Calculated properties

Compound	Case	Theory	Remark	Result
reaction AlH(CH3)2* → Al(CH3)2* + H* on Al-terminated θ-CuAl2(001) precovered with 2.2 hfac per nm²	1.83 nm² cell, hfac: hexafluoroacetylacetonate	rev-vdW-DF2	the layer has a lower arrangement that the search missed; counts from the reactant's rearranged layer; the search may have missed a lower arrangement of the layer	d(Al–H) at the transition state for the bond being cleaved 2.79 Å; imaginary frequency of the transition state (magnitude, rigid slab) 584 cm⁻¹; Bader charge on the adsorbate in the transition state (net) -0.73 e; ZPE correction to the forward barrier -0.08 eV
reaction AlH3(N(CH3)3)* → AlH2(N(CH3)3)* + H* on Al/Rh-terminated RhAl(110) precovered with 15.8 Al per nm²	slab cell with a surface area of 1.01 nm²	rev-vdW-DF2	the barrier may be too high, as the path starts above the reactants' lowest state; the surface itself rearranges	d(Al–H) at the transition state for the bond being cleaved 2.86 Å; imaginary frequency of the transition state (magnitude, rigid slab) 17 cm⁻¹; ZPE correction to the forward barrier -0.04 eV
decomposition of AlH(CH3)2* to Al(CH3)2* + H* over Al/Co-terminated CoAl(110) in the presence of coadsorbed CH2CHCH2 (3.3 nm⁻²)	slab cell with a surface area of 0.91 nm²	rev-vdW-DF2	-	d(Al–H) at the transition state for the bond being cleaved 2.64 Å; imaginary frequency of the transition state (magnitude, rigid slab) 418 cm⁻¹; Bader charge on the adsorbate in the transition state (net) 0.04 e; ZPE correction to the forward barrier -0.05 eV